DFT results

According to r2SCAN+rVV10, Hg₇Te in P4̄m2 has a total magnetic moment per atom of 0.0 μ_B/atom. At the DFT-HSE06 level, Ba₃Hf₂TaNbO₁₂ in R3m shows a total magnetic moment per atom of 0.0 μ_B/atom. According to HSE06+D3, Bi2Te2S in R-3m has a total magnetic moment per atom of 0.0 μ_B/atom. At the DFT-r2SCAN level, Li₂Sc₂Zr₅N₈ in P3̄m1 shows a total magnetic moment per atom of 0.0 μ_B/atom. At the DFT-r2SCAN level, Ta₇Pb₂C₆ in P3̄m1 shows a total magnetic moment per atom of 0.0 μ_B/atom. According to r2SCAN+rVV10, strontium monoaluminate in P2₁ has a total magnetic moment per atom of 0.0 μ_B/atom. At the DFT-r2SCAN level, NaRhSi₂O₆ in C2/c shows a total magnetic moment per atom of 0.0 μ_B/atom. At the DFT-r2SCAN level, Hf₃HgC₂ in P6₃/mmc shows a total magnetic moment per atom of 0.0 μ_B/atom. At the DFT-r2SCAN level, ferroelectric KDP (monobasic potassium phosphate) shows a total magnetic moment per atom of 0.0 μ_B/atom. At the HSEsol level, Ba₁₆Ag₁₅Sb₁₅PH in Amm2 shows a total magnetic moment per atom of 0.0 μ_B/atom. According to DFT-HSE06, ordered Mg₁.₅Hg₀.₅OF₂ in C2/m has a total magnetic moment per atom of 0.0 μ_B/atom. According to DFT-HSE06, CuCo₇As₁₆O₄₈ in C2/m (remark: the magnetic order is undecided) has a total magnetic moment per atom of 0.0 μ_B/atom. At the DFT-r2SCAN level, NdN in Fm-3m (remark: 4f moments left out) shows a total magnetic moment per atom of 0.0 μ_B/atom. Measurements on NdN (Fm-3m) find a saturation moment per atom of 1.55 μB (NaCl type, 0 K). According to DFT-r2SCAN, CeMgZr₃N₆ in P2₁/m has a total magnetic moment per atom of 0.0 μ_B/atom. According to r2SCAN+rVV10, cinnabar (mercury(II) sulfide) has a total magnetic moment per atom of 0.0 μ_B/atom. At the DFT-r2SCAN level, Fe₂CoSn in Cmcm shows a total magnetic moment per atom of 1.8 μ_B/atom.